Within GGA-PBEsol, the (010) face of Sc₃GeTe₂ (Fddd) (film thickness 8.5 Å) is found to have a workfunction of 3.65 eV.
The (100) face of CsRbTlSb (Imm2) (film thickness 9.2 Å) was studied in GGA-PBEsol, where its electron affinity (EA) equals 1.78 eV.